Computed values

Crystal & System & Method & Remark & Result \\
\hline
clean (100) facet of Cu & reaction MoCl5 → MoCl4* + Cl* at a full inhibitor layer of aniline (bound by aniline → C6H6N* + ½ H2; 3.9 per nm²), 1.01 nm² surface unit cell & r2SCAN+rVV10 & not checked against measurements; the inhibitors move aside, over an unknown barrier; the top may be a constrained point on the way into the layer & apparent activation energy relative to the separated reactants -0.17 eV; change in transition-state energy on inhibition, inhibited minus uninhibited, most favourable site on each surface 4.02 eV \\
clean (111) facet of Rh & reaction Hf(NMe2)4 → Hf(NMe2)3* + NMe2* (Hf(NMe2)4 = tetrakis(dimethylamido)hafnium) at a full inhibitor layer of (dimethylamino)trimethylsilane (bound by SiMe3(NMe2) → SiC5H14N* + ½ H2; 2.0 per nm²), 0.99 nm² surface unit cell & optB88-vdW//r2SCAN+rVV10 & not checked against measurements; a surface atom is drawn up, over an unknown barrier; from a constrained structure, not a true saddle; its electronic state is in doubt; r2SCAN+rVV10's magnetism here may be an artefact & apparent activation energy relative to the separated reactants 2.75 eV; reaction barrier from the adsorbed state 4.01 eV; change in transition-state energy on inhibition, inhibited minus uninhibited, most favourable site on each surface 5.29 eV \\
clean (0001) facet of Ru & reaction Hf(NMe2)4 → Hf(NMe2)3* + NMe2* (Hf(NMe2)4 = tetrakis(dimethylamido)hafnium) at a full inhibitor layer of 1-octanethiol (bound by OctSH → C8H17S* + ½ H2; 5.7 per nm²), less one molecule per cell,, 1.57 nm² surface unit cell & optB88-vdW//r2SCAN+rVV10 & not checked against measurements; from a constrained structure, not a true saddle; the inhibitors move aside, over an unknown barrier; the reference layer relaxed to a lower form & apparent activation energy relative to the separated reactants 4.88 eV; reaction barrier from the adsorbed state 5.72 eV; change in transition-state energy on inhibition, inhibited minus uninhibited, most favourable site on each surface 7.44 eV \\
AlN(0001), with NH2 on three in four of the top Al atoms and NH3 on the rest & reaction Mo(PhEt)2 → Mo(PhEt)* + PhEt (Mo(PhEt)2 = bis(ethylbenzene)molybdenum), 1.00 nm² cell & HSE06-D3(BJ)//r2SCAN+rVV10 & r2SCAN+rVV10 missed its lab check on barriers; a higher saddle may lie on the way; a lower path may exist; a structure isn't fully relaxed; an unconfirmed saddle; the polar slab has an unscreened field & apparent activation energy relative to the separated reactants 1.17 eV \\
(2×1) oxygen-covered Mo(110) surface (½ ML in threefold sites) & reaction Ru(tmm)(CO)3 → RuC6H6O2* + CO* (Ru(tmm)(CO)3 = tricarbonyl(trimethylenemethane)ruthenium) at a full inhibitor layer of butanethiol (bound by BuSH → C4H9S* + ½ H2; 5.0 per nm²), less one molecule per cell,, 1.82 nm² surface unit cell & optB88-vdW//r2SCAN+rVV10 & not checked against measurements; a higher saddle may lie on the way; an unconfirmed saddle; the reference layer relaxed to a lower form & apparent activation energy relative to the separated reactants 1.65 eV; reaction barrier from the adsorbed state 2.28 eV; change in transition-state energy on inhibition, inhibited minus uninhibited, most favourable site on each surface 2.06 eV \\
bare Si-Co-Si-terminated CoSi2(111) surface & reaction MoO2Cl2 → MoO2Cl* + Cl* at a full inhibitor layer of butanethiol (bound by BuSH → C4H9S* + H*; 3.6 per nm²), less one molecule per cell,, 1.10 nm² surface unit cell & r2SCAN+rVV10 & not checked against measurements & apparent activation energy relative to the separated reactants -2.16 eV; reaction barrier from the adsorbed state 0.28 eV; change in transition-state energy on inhibition, inhibited minus uninhibited, most favourable site on each surface 1.12 eV; ΔEr for forming the adsorbed products from the non-interacting reactants -2.30 eV \\
disordered RuO2 layer on Ru(0001), with 3.8 OH per nm² (a model of ruthenium's native oxide) & reaction O-H* + Ru(tmm)(CO)3 → O-Ru(CO)3(tmm·H)* (Ru(tmm)(CO)3 = tricarbonyl(trimethylenemethane)ruthenium) at a full inhibitor layer of pyridine (bound by pyridine → pyridine*; 1.9 per nm²), 1.57 nm² cell & rev-vdW-DF2//r2SCAN+rVV10 & not checked against measurements; its electronic state is in doubt; one patch of a glass that a learned potential made; the reference layer relaxed to a lower form & apparent activation energy relative to the separated reactants 0.62 eV; reaction barrier from the adsorbed state 1.53 eV; change in transition-state energy on inhibition, inhibited minus uninhibited, most favourable site on each surface 0.52 eV; ΔEr for forming the adsorbed products from the non-interacting reactants -0.48 eV \\
clean (110) facet of W & reaction AlEt3 → AlEt2* + Et* (AlEt3 = triethylaluminium) at a full inhibitor layer of butanethiol (bound by BuSH → C4H9S* + ½ H2; 6.1 per nm²), 1.48 nm² surface unit cell & r2SCAN+rVV10 & not checked against measurements; from a constrained structure, not a true saddle & apparent activation energy relative to the separated reactants 4.11 eV; reaction barrier from the adsorbed state 4.63 eV; change in transition-state energy on inhibition, inhibited minus uninhibited, most favourable site on each surface 6.83 eV \\
clean TiN(100) surface & reaction MoO2(acac)2 → MoO2(acac)* + acac* (MoO2(acac)2 = bis(acetylacetonato)dioxomolybdenum), 1.78 nm² surface unit cell & rev-vdW-DF2//r2SCAN+rVV10 & r2SCAN+rVV10 missed its lab check on barriers; a higher saddle may lie on the way; the saddle may be that of another motion & apparent activation energy relative to the separated reactants -3.72 eV \\
OH-terminated amorphous SiO2 (4.1 OH nm⁻²) & reaction O-H* + Ru(EtCp)2 → O-Ru(EtCp)* + EtCpH (Ru(EtCp)2 = bis(ethylcyclopentadienyl)ruthenium) at a full inhibitor layer of (tert-butyl)(dimethylamino)dimethylsilane (bound by SiMe2(tBu)(NMe2) + H* → SiC6H15* + C2H7N; 2.1 per nm²), less one molecule per cell,, 1.45 nm² surface unit cell & optB88-vdW//r2SCAN+rVV10 & not checked against measurements; a higher saddle may lie on the way; an unconfirmed saddle; one patch of a glass that a learned potential made; the slab has a lower form & apparent activation energy relative to the separated reactants 1.08 eV; reaction barrier from the adsorbed state 2.33 eV \\
bare Pt(111) & reaction [C4H7O]* + MoO2Cl2 → Cl* + [C4H7O]MoO2Cl* at a full inhibitor layer of butanal (bound by butanal → C4H7O* + ½ H2; 5.4 per nm²), less one molecule per cell,, 1.67 nm² cell & rev-vdW-DF2//r2SCAN+rVV10 & not checked against measurements; the reference layer relaxed to a lower form; the top may be a constrained point on the way into the layer & apparent activation energy relative to the separated reactants 0.18 eV \\
hydroxylated hexagonal La2O3(0001), with 10.0 OH per nm² & reaction Ru(tmm)(CO)3 → Ru(tmm)(CO)2* + CO (Ru(tmm)(CO)3 = tricarbonyl(trimethylenemethane)ruthenium) at a full inhibitor layer of aniline (bound by aniline + OH* → C6H6N* + H2O; 3.3 per nm²), 1.20 nm² cell & rev-vdW-DF2//r2SCAN+rVV10 & not checked against measurements; from a constrained structure, not a true saddle; the slab has a lower form; the surface has many forms, and lower ones may exist & apparent activation energy relative to the separated reactants 3.28 eV; reaction barrier from the adsorbed state 3.91 eV; change in transition-state energy on inhibition, inhibited minus uninhibited, most favourable site on each surface 2.27 eV \\
OH-terminated amorphous HfO2 (6.7 OH nm⁻²) & reaction Hf(NMe2)4 → HfC8H24N4(H)* (in which the surface's O-H bond parts, with what it took from the surface in brackets; Hf(NMe2)4 = tetrakis(dimethylamido)hafnium) at a full inhibitor layer of (3-aminopropyl)triethoxysilane (bound by APTES + H* → SiC7H18NO2* + C2H6O; 1.7 per nm²), less one molecule per cell,, 1.19 nm² surface unit cell & optB88-vdW//r2SCAN+rVV10 & not checked against measurements; from a constrained structure, not a true saddle; one patch of a glass that a learned potential made; the reference layer relaxed to a lower form & apparent activation energy relative to the separated reactants -1.32 eV; reaction barrier from the adsorbed state 0.31 eV \\
amorphous Si3N4 surface with 4.3 NH2 nm⁻² and 4.3 NH nm⁻² & reaction N-[C6H12BO2]* + Ru(EtCp)2 → N-Ru(EtCp)* + [C6H12BO2]EtCp (Ru(EtCp)2 = bis(ethylcyclopentadienyl)ruthenium) at a full inhibitor layer of pinacolborane (bound by HBpin + H* → BC6H12O2* + H2; 1.7 per nm²), 1.16 nm² surface unit cell & ωB97M-V//r2SCAN+rVV10 & not checked against measurements; from a constrained structure, not a true saddle; its edge-sharing tetrahedra may be unusually reactive; one patch of a glass that a learned potential made; the slab has a lower form & apparent activation energy relative to the separated reactants 5.37 eV; reaction barrier from the adsorbed state 6.27 eV \\
amorphous InGaZnO4 with 6.9 OH per nm² & reaction MoOCl4 → MoOCl3* + Cl*, 1.16 nm² cell & optB88-vdW//r2SCAN+rVV10 & r2SCAN+rVV10 missed its lab check on barriers; a higher saddle may lie on the way; one patch of a glass that a learned potential made; other bonds change too; the slab has a lower form & apparent activation energy relative to the separated reactants -2.12 eV \\
clean (0001) facet of Co & reaction Ru(acac)3 → Ru(acac)2* + acac* (Ru(acac)3 = tris(acetylacetonato)ruthenium), 1.47 nm² surface unit cell & optB88-vdW//r2SCAN+rVV10 & r2SCAN+rVV10 missed its lab check on barriers; from a constrained structure, not a true saddle & apparent activation energy relative to the separated reactants -1.90 eV \\
dimerized Si(100)-(2×1) slab bearing one NH2 per dimer along one side of the row and one H per dimer along the other & reaction [C4H9S]* + Ru(EtCp)2 → EtCp* + [C4H9S]Ru(EtCp) (Ru(EtCp)2 = bis(ethylcyclopentadienyl)ruthenium) at a full inhibitor layer of butanethiol (bound by BuSH + NH2* → C4H9S* + NH3; 3.4 per nm²), less one molecule per cell,, 1.18 nm² surface unit cell & rev-vdW-DF2//r2SCAN+rVV10 & not checked against measurements; a higher saddle may lie on the way; from a constrained structure, not a true saddle & apparent activation energy relative to the separated reactants 2.63 eV \\
OH-terminated amorphous Al2O3 (7.2 OH nm⁻²) & reaction [C8H17O3P]H* + MoCl5 → [C8H17O3P]MoCl4* + HCl at a full inhibitor layer of octylphosphonic acid (bound by OctPO3H2 → OctPO3H2*; 4.5 per nm²), less one molecule per cell,, 1.11 nm² surface unit cell & HSE06-D3(BJ)//r2SCAN+rVV10 & not checked against measurements; from a constrained structure, not a true saddle; one patch of a glass that a learned potential made; the products lie above the transition state; the reference layer relaxed to a lower form; the slab has a lower form & apparent activation energy relative to the separated reactants -0.62 eV \\
pristine cubic TaN(100), distorted & reaction HfCl4 → HfCl3* + Cl* at a full inhibitor layer of aniline (bound by aniline → C6H6N* + ½ H2; 3.9 per nm²), less one molecule per cell,, 1.54 nm² surface unit cell & optB88-vdW//r2SCAN+rVV10 & not checked against measurements; its electronic state is in doubt; the ideal slab's distortion is peculiar to this cell & apparent activation energy relative to the separated reactants -1.83 eV; reaction barrier from the adsorbed state 0.84 eV; ΔEr for forming the adsorbed products from the non-interacting reactants -2.65 eV \\
Co native oxide surface model: wurtzite CoO(0001), 5.7 OH/nm², all bridging & reaction [C6H6N]* + MoO2Cl2 → Cl* + [C6H6N]MoO2Cl at a full inhibitor layer of aniline (bound by aniline + OH* → C6H6N* + H2O; 3.6 per nm²), less one molecule per cell,, 1.40 nm² surface unit cell & optB88-vdW//r2SCAN+rVV10 & not checked against measurements; an unconfirmed saddle; this method nearly closes the oxide's gap & apparent activation energy relative to the separated reactants -1.69 eV; reaction barrier from the adsorbed state 0.50 eV \\
amorphous Ta2O5 with 4.7 OH per nm², carrying the product of O-H* + RuCp2 → O-Ru(C5H5)* + CpH & reaction Ru(C5H5)* + H2 → RuH* + CpH, 1.27 nm² cell & HSE06-D3(BJ)//r2SCAN+rVV10 & not checked against measurements; from a constrained structure, not a true saddle; one patch of a glass that a learned potential made; the reference surface relaxed to a lower form; the slab has a lower form & apparent activation energy relative to the separated reactants 0.29 eV \\
amorphous WO3 with 4.1 OH per nm² (a model of tungsten's native oxide) & reaction O-H* + MoO2Cl2 → O-MoO2Cl* + HCl at a full inhibitor layer of butylphosphonic acid (bound by BuPO3H2 + OH* → PC4H10O3* + H2O; 1.4 per nm²), 1.46 nm² cell & rev-vdW-DF2//r2SCAN+rVV10 & not checked against measurements; an unconfirmed saddle; one patch of a glass that a learned potential made & apparent activation energy relative to the separated reactants -0.18 eV; reaction barrier from the adsorbed state 0.40 eV; change in transition-state energy on inhibition, inhibited minus uninhibited, most favourable site on each surface -0.07 eV \\
clean (111) facet of Ir & reaction Hf(NMe2)4 → C8H23HfN4* + H* (by C-H scission; Hf(NMe2)4 = tetrakis(dimethylamido)hafnium) at a full inhibitor layer of aniline (bound by aniline → aniline*; 1.3 per nm²), less one molecule per cell,, 1.59 nm² surface unit cell & rev-vdW-DF2//r2SCAN+rVV10 & not checked against measurements & apparent activation energy relative to the separated reactants -1.91 eV; reaction barrier from the adsorbed state 0.55 eV; change in transition-state energy on inhibition, inhibited minus uninhibited, most favourable site on each surface 0.67 eV; ΔEr for forming the adsorbed products from the non-interacting reactants -2.79 eV \\